BaHfO2S (P4/mmm) was studied in MACE-MPA-0 (machine-learned potential), where its energy of formation equals -2.85 eV/atom. PbNbO3 (Pm-3m) was studied in r²SCAN+rVV10, where its energy of formation equals -2.23 eV/atom. When SiC (phase not stated) is measured, the formation enthalpy is -65 kJ/mol (298 K). SiC (silicon carbide) (P-6m2) was studied in PBEsol (remark: doubtful: it includes the strain energy of another functional's geometry), where its energy of formation equals 0.96 eV/atom. Zr3CoNi4Si4 (Pm) was studied in PET-OMat-S (machine-learned potential), where its energy of formation equals -0.74 eV/atom. Zn6GaAl3O12 (Cm) was studied in PBE+D4 (remark: doubtful: it includes the strain energy of another functional's geometry), where its energy of formation equals -2.03 eV/atom. Within MACE-MPA-0+D3(BJ) (machine-learned potential), Ga2NAs (P3m1) is found to have an energy of formation of -0.18 eV/atom. Within optB88-vdW, Ni2Cu3 (C2/m) (remark: doubtful: it includes the strain energy of another functional's geometry) is found to have an energy of formation of 0.02 eV/atom. Measurements on Ta2O5 (β) find a formation enthalpy of -489 kcal/mol, or -3.029 eV/atom (powder, 298.15 K, combustion bomb calorimetry). Within vdW-DF2, Ta2O5 (tantala) (I4/mmm) is found to have an energy of formation of -3.06 eV/atom. InAl2GaAs3Sb (P1) was studied in r2SCAN, where its energy of formation equals -0.43 eV/atom. TaMoS4 (P-6m2) was studied in r2SCAN (remark: doubtful: it includes the strain energy of another functional's geometry), where its energy of formation equals -1.08 eV/atom. Within MACE-MPA-0 (machine-learned potential), YbScSi2 (Amm2) is found to have an energy of formation of -0.63 eV/atom. Mg2CaHgTe4 (R3m) was studied in SevenNet-l3i5 (machine-learned potential), where its energy of formation equals -0.77 eV/atom. Within r2SCAN, PdPtSbI (P3m1) is found to have an energy of formation of -0.20 eV/atom. Within PBE, Ge2SSe (Pmmn) is found to have an energy of formation of -0.21 eV/atom. Within PBE, Sc2GaAlO6 (Cm) (remark: doubtful: it includes the strain energy of another functional's geometry) is found to have an energy of formation of -2.92 eV/atom. Within LDA, CrBC (P-6m2) is found to have an energy of formation of 0.17 eV/atom. Ni3Ru (R-3m) was studied in PET-OMat-S (machine-learned potential), where its energy of formation equals 0.11 eV/atom. Within PET-MAD-S 1.6 (machine-learned potential), ZrTiSiGe (Pm) is found to have an energy of formation of -0.79 eV/atom. Within WC, Sc3InAlN5 (C2/m) (remark: doubtful: it includes the strain energy of another functional's geometry) is found to have an energy of formation of -1.40 eV/atom. In experiments on TaN (phase not stated), the formation enthalpy is -59 kcal/mol (298 K). TaN (tantalum mononitride) (P-62m) was studied in PET-OMAD-S (machine-learned potential), where its energy of formation equals -1.33 eV/atom. Measurements on TaC (Fm-3m) find a formation enthalpy of -34.3 kcal/mol (298 K). Within PET-MAD-S 1.6 (machine-learned potential), rock-salt tantalum monocarbide is found to have an energy of formation of -0.73 eV/atom. ScTaCl8 (P2) was studied in PBE+D3(BJ), where its energy of formation equals -1.73 eV/atom. HfIrSi (P-62m) was studied in LDA, where its energy of formation equals -1.11 eV/atom. GeBiSb3Te7 (P3m1) was studied in rev-vdW-DF2, where its energy of formation equals -0.14 eV/atom. Within r2SCAN, Mg2SnSiO6 (R3) (remark: doubtful: it includes the strain energy of another functional's geometry) is found to have an energy of formation of -2.64 eV/atom. Ru8CuAl7 (I4/mmm) was studied in PBEsol, where its energy of formation equals -0.49 eV/atom. TiRh3 (Pm-3m) was studied in PBE (remark: doubtful: it includes the strain energy of another functional's geometry), where its energy of formation equals -0.61 eV/atom. Ga3B3N5As (Cm) was studied in MACE-MPA-0 (machine-learned potential), where its energy of formation equals -0.32 eV/atom. MgZnO2 (R3m) was studied in r²SCAN+D3(BJ) (remark: doubtful: it includes the strain energy of another functional's geometry), where its energy of formation equals -2.30 eV/atom. Within LDA, PbGeMo2Te6 (R3) (remark: doubtful: it includes the strain energy of another functional's geometry) is found to have an energy of formation of 0.09 eV/atom. Measurements on CaSe (Fm-3m) find a formation enthalpy of -368.4 kJ/mol. Within PBE+D3, NaCl-type calcium selenide is found to have an energy of formation of -2.09 eV/atom. Within SevenNet-0 (machine-learned potential), ZrSnSe4 (I-4) is found to have an energy of formation of -0.67 eV/atom.